{"formula": "PtAgCuAl3", "sg": "Pmm2", "xc": "BLYP", "density of states within about 0.4 eV of the Fermi level [states/eV per atom]": 0.395}
{"formula": "SnGe₂SiSe₈", "sg": "P-4", "case": "neutral missing silicon atom, vs. pure elements, 48 atoms/cell", "xc": "r2SCAN", "formation energy [eV]": 3.9}